Computed values

r²SCAN+rVV10 predicts that cubic TiN(100) deposited on cubic CdF2(110), coincidence cell 2 (remark: this method failed a lab check: work of separation) has a work of separation of 1.58 J m-2.

r²SCAN+rVV10 predicts that the interface between Pt(001) and ZrO2(001) (tetragonal zirconia type) (remark: this method failed a lab check: a work of adhesion's change between two substrates) has a work of separation of 1.32 J m-2, an adhesion energy Wad (capped at twice the metal's surface energy) of 1.32 J m-2 and a Young–Dupré contact angle of 118 degrees.

r²SCAN+rVV10 predicts that face-centered cubic Pt(110) deposited on body-centered cubic W(110), coincidence cell 3 has a work of separation of 5.39 J m-2, a shortest interatomic distance across the interface of 2.47 Å and a work function difference (Pt minus W) of 0.534 eV.

r²SCAN+rVV10 predicts that R-3m Bi2Te2Se(0001) on P-3m1 HfSe2(0001) has a work of separation of 0.239 J m-2, a shortest interatomic distance across the interface of 3.64 Å and a dipole potential step across the interface of -0.0794 eV.

r²SCAN+rVV10 predicts that orthorhombic CuTe(001) deposited on β-Ta2N(10-10) has a work of separation of 1.81 J m-2, a shortest interatomic distance across the interface of 2.79 Å and a work function difference (CuTe minus Ta2N) of 0.415 eV.

r²SCAN+rVV10 predicts that orthorhombic Cu2SnTe3(010) deposited on anti-K2NiF4-type Ca4Bi2O(001) (remark: this method failed a lab check: work of separation) has a work of separation of 0.440 J m-2.

r²SCAN+rVV10 gives F-43m AlAs(110) on F-43m InP(110) a work of separation of 1.85 J m-2, a shortest interatomic distance across the interface of 2.37 Å and a dipole potential step across the interface of 0.0896 eV.

r²SCAN+rVV10 predicts that body-centered cubic Na(110) deposited on 413 MAX phase AlTi4N3(0001), coincidence cell 2 has a work of separation of 1.51 J m-2, a shortest interatomic distance across the interface of 2.95 Å and a work function difference (Na minus AlTi4N3) of -1.93 eV.

r²SCAN+rVV10 predicts that orthorhombic Au2O3(100) deposited on monoclinic La2SiO5(010) has a work of separation of 1.65 J m-2, a shortest interatomic distance across the interface of 1.95 Å and a dipole potential step across the interface of 1.02 eV.

r²SCAN+rVV10 gives P6222 NbGe2(0001) on F-43m InAs(111)A (remark: this method failed a lab check: work of separation) a work of separation of 1.49 J m-2.

r²SCAN+rVV10 gives P6/mmm YSi2(10-11) on P6/mmm AlB2(0001) a work of separation of 2.15 J m-2, a shortest interatomic distance across the interface of 2.03 Å and a work function difference (YSi2 minus AlB2) of -1.88 eV.

r²SCAN+rVV10 predicts that cubic perovskite KMgH3(110) deposited on tetragonal CuInSe2(110) has a work of separation of 0.926 J m-2, a shortest interatomic distance across the interface of 1.60 Å and a dipole potential step across the interface of -1.79 eV.